With optB88-vdW on rev-vdW-DF2 geometries, we obtain for an ordered monolayer of the carboxylic acid C11H5F17O2 (R-COOH → RCOO* + ½ H2, R = 1H,1H,2H,2H-perfluorodecyl) on clean RuAl(110) surface (2.66 molecules per nm², 1 per cell) (remark: not checked against measurements; r2SCAN+rVV10's magnetism here may be an artefact; noisy by about 0.05 eV) a bare-substrate work function of 4.91 eV.

Calculations on an ordered monolayer of the thiol C6H6S (R-SH → RS* + ½ H2, R = phenyl) on adsorbate-free Cu(110) surface (3.19 molecules per nm², 2 per cell) with r2SCAN+rVV10 on rev-vdW-DF2 geometries (remark: not checked against measurements) yield a bare-substrate work function of 4.55 eV.

With BEEF-vdW on rev-vdW-DF2 geometries, we obtain for an ordered monolayer of the sulfonic acid C18H38O3S (R-SO3H → RSO3* + ½ H2, R = octadecyl) on bare Pt(111) (4.28 molecules per nm², 2 per cell) (remark: not checked against measurements) a bare-substrate work function of 5.92 eV.

Calculations on an ordered monolayer of the thiol C12H26S (R-SH → RS* + ½ H2, R = dodecyl) on adsorbate-free Al(111) surface (4.84 molecules per nm², 1 per cell) with r2SCAN+rVV10 on rev-vdW-DF2 geometries (remark: not checked against measurements) yield a bare-substrate work function of 4.21 eV.

With BEEF-vdW on rev-vdW-DF2 geometries, we obtain for an ordered monolayer of the phosphonic acid C12H27O3P (R-PO(OH)2 → RPO3* + H2, R = dodecyl) on adsorbate-free Ir(111) surface (3.93 molecules per nm², 1 per cell) (remark: not checked against measurements) a bare-substrate work function of 5.71 eV.

With r2SCAN+rVV10 on rev-vdW-DF2 geometries, we obtain for an ordered monolayer of the phosphonic acid C8H19O3P (R-PO(OH)2 → RPO3H* + ½ H2, R = octyl) on adsorbate-free Ti(0001) surface (3.85 molecules per nm², 2 per cell) (remark: not checked against measurements; r2SCAN+rVV10's magnetism here may be an artefact) a bare-substrate work function of 4.62 eV.

With rev-vdW-DF2, we obtain for an ordered monolayer of the amine C6H7N (R-NH2 → RNH2*, R = phenyl) on bare RuO2(110) (3.4 molecules per nm², 2 per cell) (remark: not checked against measurements; r2SCAN+rVV10's magnetism here may be an artefact) a bare-substrate work function of 5.68 eV.